Calculated properties

formula & system & method & d$_{min}$(H_molecule–S_inhibitor) [Å] & height of the precursor Hf atom above the topmost heavy atom of the undisturbed layer [Å] & total Bader charge of the adsorbed molecule [e] \\
\hline
clean W(110) surface & tetrakis(ethylmethylamido)hafnium adsorbed on a full inhibitor layer of butanethiol (bound by BuSH → C4H9* + S* + ½ H2; 2.7 per nm²), cell footprint 1.48 nm² & r²SCAN+rVV10 & 2.76 & 2.4 & 0.01 \\
bare Cu(111) & tetrakis(dimethylamido)hafnium adsorbed on a full inhibitor layer of ethanethiol (bound by EtSH → C2H5S* + ½ H2; 6.1 per nm²), less one molecule per cell,, 1.48 nm² cell & r²SCAN+rVV10 & 2.83 & 2.7 & -0.01 \\